Formula & Theory & Remark & Result \\
\hline
C2/m NbAs2(10-1) on P63/mmc BaAgP(10-10) & r2SCAN+rVV10 with HSE06 band edges & this method failed a lab check: a barrier's change between two metals on one substrate & n-SBH 0.759 eV; p-SBH -0.0242 eV \\
Bi(0001) bonded to B$_{2}$O$_{3}$(01−11) & r2SCAN+rVV10 with HSE06 band edges & - & n-SBH 2.75 eV \\
Fm-3m Pt(111) on Fm-3m RbCl(100) & r2SCAN+rVV10 with HSE06 band edges & this method failed a lab check: a barrier's change between two metals on one substrate & n-SBH 3.08 eV; p-SBH 3.21 eV \\
Fm-3m TiN(100) on I-42d MgGeP2(101) & r2SCAN+rVV10 with HSE06 band edges & this method failed a lab check: a barrier's change between two metals on one substrate & n-SBH 1.07 eV; p-SBH 1.02 eV \\
α-In$_{2}$Se$_{3}$ monolayer (octahedral In down)/PdTe$_{2}$ & r2SCAN+rVV10 with HSE06 band edges & this method failed a lab check: a barrier's change between two contacts, against spectra & n-SBH -0.318 eV; p-SBH 1.86 eV \\
ScPt(110)/KH(100), fit 2 & r2SCAN+rVV10 with HSE06 band edges & this method failed a lab check: a barrier's change between two metals on one substrate & n-SBH 0.897 eV; p-SBH 3.61 eV \\
film of Zn on InAs(110) & r2SCAN with HSE06 band edges & this method failed a lab check: a barrier's change between two contacts on one III–V crystal; this method failed a lab check: a barrier's change between two nitrides or other such compounds on Si or Ge & n-SBH -0.238 eV; p-SBH 0.487 eV \\
Cu(100)/Ca$_{2}$Nb$_{2}$O$_{7}$(110) & r2SCAN+rVV10 with HSE06 band edges & this method failed a lab check: a barrier's change between two metals on one substrate & n-SBH 0.806 eV; p-SBH 2.12 eV \\
Pb(110)/Ag$_{2}$GeS$_{3}$(100) & r2SCAN+rVV10 with HSE06 band edges & this method failed a lab check: a barrier's change between two metals on one substrate & n-SBH 0.188 eV; p-SBH 1.43 eV \\
CuS(0001)/SrTiO$_{3}$(100) & r2SCAN+rVV10 with HSE06 band edges & this method failed a lab check: a barrier's change between two metals on one substrate & n-SBH 0.228 eV; p-SBH 3.11 eV \\
Co(0001) on LaScO3(100) (orthorhombic perovskite structure) & r2SCAN+rVV10 with HSE06 band edges & - & n-SBH 2.29 eV \\
Sn(100) bonded to BaO(001) & r2SCAN+rVV10 with HSE06 band edges & - & n-SBH 0.944 eV \\